DFT results

fluorinated bixbyite In$_{2}$O$_{3}$(111) at a bridging F coverage of 3.4 nm⁻², surface In atom (bonded to 5 O, and to Cl of the adsorbate; 1.6 Å below the adsorbate-free surface's top heavy atom) beside reacted HCl (split into Cl (on In) and H (on O)), surface coverage 0.56 nm⁻² by HSE06 ΔSCF on r2SCAN+rVV10 geometries (remark: its lab check passed, but had no case like this; other products may be lower) => In 3d5/2 core-level shift with respect to the substrate line 0.95 eV